First-principles data

Task: estimate the WC result for HfTi7Si7Ge [Pm].
Answer: density of states within about 0.4 eV of the Fermi energy 0.408 states/eV per atom

Task: estimate the PBEsol result for tetragonal CaTiO₃ [No. 99].
Answer: softest optical mode frequency at q = 0 (negative if unstable) 134.4 cm^-1, mean clamped-ion dielectric constant 5.551, polarization-averaged long-wavelength refractive index 2.356 and birefringence (ne − no) -0.131
As measured, CaTiO3 (Pnma) has an electronic permittivity of 6 (square of refractive index). As measured, CaTiO3 (perovskite, Pnma) has a refractive index of 2.34 (mean index) and a size of the birefringence of 0.017 (at 589 nm).

Q: What does mBJ give for rhombohedral InAl₃P₄ [No. 160] (+1.5% biaxial strain in the (10-10) plane, other dimensions held) (remark: doubtful)?
A: The electron band mass is 0.40 m_e.

Q: What does r2SCAN give for orthorhombic BaCaZr₂O₆ [No. 25]?
A: The computed band gap is 3.81 eV.

Task: estimate the MACE-MPA-0 (machine-learned potential) result for tetragonal CaAg₂GeO₄ [No. 121] (+0.8% uniaxial strain along [100]).
Answer: energy relative to the unstrained structure 0.126 meV atom⁻¹ and stress along the uniaxial loading direction (positive for tension) 0.316 GPa

Task: estimate the GW (G0W0@LDA) result for CuAu-ordered Ga₂PAs [No. 115] (-3% biaxial strain in the (001) plane, other dimensions held).
Answer: computed min. direct gap 1.855 eV
Experiment gives GaP0.5As0.5 (alloy, F-43m) a smallest direct gap of 2.04 eV (polycrystal, 1e+17 carriers per cm³, 300 K, electroreflectance).

Task: estimate the PBE+D3(BJ) result for matlockite-type BiOCl (at 4 GPa).
Answer: static relative permittivity 30.1

Q: What does GFN1-xTB (tight binding) give for W4SSe7 [P3m1]?
A: The cell volume per atom is 18.5 Å^3/atom.

Q: What does PBE give for Na2Mn2PAs [P4mm]?
A: The unit-cell parameter a is 4.040 Å, the lattice parameter c is 6.985 Å, the mass density is 3.813 g/cc and the ⟨dNN⟩ is 2.644 Å.

Q: What does Stillinger-Weber (force field) give for monoclinic Zn₄SSeTe₂ [No. 6]?
A: The cell volume per atom is 24.9 Å^3/atom.

Task: estimate the PBE result for tetragonal Sr₂IrPdO₆ [No. 87].
Answer: density of states within about 0.2 eV of the Fermi energy 0.418 states/eV per atom and largest atomic spin magnetic moment 1.210 Bohr magnetons

Task: estimate the WC result for orthorhombic PbGeSSe [No. 25].
Answer: E_f -0.40 eV/atom

Q: What does revTPSS give for orthorhombic BaSrZr₂O₆ [No. 25]?
A: The electron band mass is 0.51 m_e.

Task: estimate the PBEsol result for tetragonal SmMn₂Si₂ [No. 139].
Answer: softest optical mode frequency at q = 0 (negative if unstable) 153.2 cm^-1

Task: estimate the HSE06 result for Y2O2Te [I4/mmm].
Answer: computed band gap 1.71 eV

Q: What does PET-OMAD-S+D3(BJ) (machine-learned potential) give for rhombohedral Cd₂SeTe [No. 160]?
A: The softest optical mode frequency at q = 0 (negative if unstable) is 23.90 cm^-1.